| Formula | Symmetry | System | Method | Result |
|---|---|---|---|---|
| tetragonal MgO2Zn(100) surface | P4/nmm, #129 | 4.5 Å slab | PBEsol | surface energy γ 2.08 J/m2 |
| tetragonal Bi2MnS4 | I41/amd, #141 | - | HSE06 | calculated largest Eg near the Fermi energy 2.312 eV; calculated E_gap (HOMO-LUMO) 2.312 eV; maximum local spin moment 4.504 μ_B |
| tetragonal GeSi3TaW | P4mm, #99 | Si_{Ge} (q = 0), supercell of 24 atoms | r2SCAN | average nearest-neighbor outward relaxation at the defect site -0.025 Å; maximum host-atom displacement Δr_max 0.034 Å |
| As2Te3 | - | Cl_{Te} (3-fold site) in a sheet, Cl doping level: 8.33% | HSE06 | calculated E_gap (HOMO-LUMO) 0.000 eV |